{"formula": "Ru", "sg": "P63/mmc, No. 194", "case": "cleavage along a (0001) plane doped with Ta at Ru sites, Ta areal density 7.9 nm⁻², i.e. 1 per 2 in-plane primitive cells, uncharged cell, interlayer spacing 2.13 Å at the cut", "xc": "r2SCAN+rVV10 on r2SCAN geometries", "remark": "not checked against measurements", "change in work of separation per Ta solute atom vs. the undoped crystal, without surface relaxation [eV]": -0.12, "rigid-block cohesive strength estimated at the separation of maximum traction in r2SCAN [GPa]": 40.4, "estimated change in peak cohesive stress (σ_max − σ_max,pure)/σ_max,pure at the r2SCAN peak-traction opening [%]": -3.9}